Calculated properties

Task: estimate the PBE+D3(BJ) result for a neutral W vacancy (site 1 of 4) in W4SSe7 (P3m1) (36-atom cell, from the pure elements) (remark: doubtful).
Answer: formation energy 4.87 eV

Task: estimate the PBE result for neutral antisite Ga on the P sublattice (Ga_P) (site 1 of 5) in GaB₄P₅ (Cm, No. 8) (30-atom cell, from the pure elements) (remark: doubtful: it includes the strain energy of another functional's geometry).
Answer: formation energy 2.45 eV

Task: estimate the PBE result for a neutral native Zn interstitial (Znᵢ) in MgZn₂Te₃ (magnesium zinc telluride) (Pmm2, No. 25) (24-atom cell, from the pure elements).
Answer: formation energy 1.63 eV

Q: What does PBE give for a neutral O vacancy (V_O) (site 2 of 2) in HfZrSi₂O₈ (I4̄m2, No. 119) (36-atom cell, from the pure elements)?
A: The formation energy is 5.64 eV.

Q: What does LDA give for a neutral Sb vacancy (V_Sb) (site 1 of 2) in BiSbSeTe₂ (Cm, No. 8) (30-atom cell, from the pure elements) (remark: doubtful: it includes the strain energy of another functional's geometry)?
A: The formation energy is 2.16 eV.

Task: estimate the r2SCAN result for neutral antisite P on the Al sublattice (P_Al) (site 3 of 4) in In₂Al₄NP₅ (P1, No. 1) (24-atom cell, from the pure elements).
Answer: formation energy 2.94 eV

Q: What does r2SCAN give for a neutral Rh-on-Si antisite (5-fold site) in LaRhSi3 (I4mm) (25-atom cell, from the pure elements) (remark: doubtful: a label or description may not fit the structure that was computed)?
A: The formation energy is -0.48 eV.

Q: What does r2SCAN give for a neutral S vacancy (V_S) in beta-NaS (P6₃/mmc, No. 194) (32-atom cell, S-rich)?
A: The formation energy is 0.90 eV.

Task: estimate the PBE result for a neutral S vacancy (site 3 of 4) in Li4GeSiS6 (Cm) (36-atom cell, from the pure elements).
Answer: formation energy 2.51 eV

Task: estimate the AM05 result for a neutral O vacancy (V_O) (next to 2 Sn) in Ba₂ZrSnO₆ (barium zirconium tin oxide) (P4/mmm, No. 123) (30-atom cell, from the pure elements) (remark: doubtful: it includes the strain energy of another functional's geometry).
Answer: formation energy 4.09 eV

Task: estimate the PBE+D3(BJ) result for a neutral Se interstitial in TiSSe (P3m1) (27-atom cell, from the pure elements).
Answer: formation energy 2.48 eV

Q: What does PET-MAD-S 1.6 (machine-learned potential) give for a neutral Nb vacancy (V_Nb) in WC-type NbN (36-atom cell, N-rich)?
A: The formation energy is 0.15 eV.